DFT results

Q: What does DFT (LDA) give for tetragonal Fe-Pt-Ni compound Fe3PtNi2 [P4/mmm, #123]?
A: The density of states within about 0.2 eV of the Fermi level is 0.779 states/eV per atom, the spin polarisation near the Fermi level is -53.65 % and the largest spin moment on one atom is 2.744 μB.

Task: estimate the DFT-r2SCAN result for the (10-11) surface of Au7Ag6 [R-3m] (4.6 Å film).
Answer: surface energy 0.91 J/m2

Q: What does DFT-PBEsol give for a neutral F-site vacancy (VF) (site 6 of 6) in triclinic Ag3SbF12 [P-1, #2] (calculated in a cell of 32 atoms)?
A: The theoretical gap between filled and empty levels is 0.000 eV.

Q: What does PET-OMat-S+D3(BJ) (machine-learned potential) give for tetragonal ordered In0.4Ga0.4Al0.2Sb [I-4m2, #119]?
A: The lowest optical phonon at the zone centre (negative if imaginary) is 33.78 cm⁻¹.

Q: What does DFT-r2SCAN give for tetragonal La-Cd-In-Al compound LaCdIn2Al4 [P4/mmm, #123]?
A: The volume is 23.2 Å³/atom.

Q: What does DFT-r2SCAN give for a neutral Ta-on-vanadium antisite defect (Ta_V) in hexagonal Ta-V compound Ta4V3 [P6/mmm, #191] (calculated in a cell of 28 atoms)?
A: The largest shift of a host atom is 0.066 Å.

Q: What does r²SCAN+rVV10 give for orthorhombic ordered Si0.5Sn0.5(100) surface [Pmna, #53] (6.3 Å film with H-terminated surfaces)?
A: The ionization potential is 4.83 eV.

Q: What does DFT-r2SCAN give for monoclinic Pt-Ni compound Pt5Ni7(001) surface [C2/m, #12] (5.5 Å thin film)?
A: The density of states within about 0.2 eV of the Fermi level is 0.942 states/eV per atom, the spin polarisation near the Fermi level is -57.80 % and the largest spin moment on one atom is 1.082 μB.

Q: What does DFT-r2SCAN give for Te substituting for Li in ferroelectric LiNbO3 [R3c] (1 in 8)?
A: The lattice constant a is 5.255 Å, the lattice constant c is 13.92 Å, the mean distance from the doped site to its 6 nearest neighbours is 2.152 Å and the change in volume per atom is 4.854 %.

Task: estimate the DFT-PBEsol result for a neutral Ga-on-Mg antisite defect (GaMg) (site 2 of 3) in tetragonal magnesium copper gallium oxide Mg6CuGaO8 [P4/mmm, #123] (calculated in a cell of 32 atoms).
Answer: density of states within about 0.4 eV of the Fermi level 0.079 states/eV per atom

Q: What does HSE06+D3 give for a F-on-Cl substitution (FCl) (site 2 of 3) in trigonal La2H2Cl3I [P3m1, #156] (on 1 of 12 sublattice sites)?
A: The theoretical widest gap near the Fermi level is 4.568 eV and the theoretical gap between filled and empty levels is 4.568 eV.

Q: What does DFT-HSE06 give for a neutral La-on-Cd antisite defect (LaCd) in orthorhombic cesium lanthanum cadmium telluride CsLaCdTe3 [Cmcm, #63] (calculated in a cell of 36 atoms)?
A: The mean outward shift of the defect site's first shell of neighbours is 0.227 Å and the largest shift of a host atom is 0.338 Å.

Q: What does DFT-r2SCAN give for tetragonal Ca-Mg-La compound Ca2Mg3La(101) surface [P4/mmm, #123] (11.1 Å thin film)?
A: The surface energy is 0.79 J/m2.

Q: What does DFT-r2SCAN give for orthorhombic ordered Sr0.5Ca0.5MgAg2 [Pmm2, #25]?
A: The formation energy is -0.22 eV/atom.

Q: What does DFT-r2SCAN give for a neutral Ge-site vacancy (VGe) (site 1 of 3) in triclinic Sn7Ge3Si4 [P1, #1] (calculated in a cell of 42 atoms) (remark: doubtful: a label or description may not fit the structure that was computed)?
A: The density of states within about 0.4 eV of the Fermi level is 0.188 states/eV per atom.

Q: What does DFT-PBEsol give for a neutral Si-site vacancy (VSi) in tetragonal Sn2HfSiO8 [I-4m2, #119] (calculated in a cell of 48 atoms)?
A: The theoretical gap between filled and empty levels is 0.434 eV.